Fe6CoPt2Ni (space group P4mm), at 2.5 GPa by DFT (r2SCAN) → total magnetic moment per atom 2.1 μB per atom
Na3NiO2 (space group P42/mnm), magnetic moments reversed on every other (001) plane by DFT-PBEsol → total magnetic moment per atom 0.0 μB per atom